Calculated properties

Task: estimate the DD-r²SCAN result for gallium-site beryllium in monoclinic Ga2O3 (Ga site surrounded by 4 O atoms averaging 1.84 Å away, m_tot(q = 0) = 1 μB, m_tot(q = -1) = 0 μB) (remark: the carrier changes its orbital on the way; such barriers missed their lab check, and real ones can be far lower).
Answer: classical capture barrier from the configuration-coordinate curves (electron capture at charge 0) 0.59 eV and Marcus capture barrier (electron capture at charge 0) 0.51 eV

Task: estimate the hybrid DFT (HSE06) result for silicon-site carbon paired with silicon-site germanium in α-quartz SiO2 (overall spin moment 1 μB when the defect charge is +1, 0 μB when it is 0) (remark: one vibration describes it poorly; from an extrapolated curve; such barriers missed their lab check, and real ones can be far lower).
Answer: classical capture barrier from the configuration-coordinate curves (hole capture at charge 0) 0.51 eV and Marcus capture barrier (hole capture at charge 0) 0.30 eV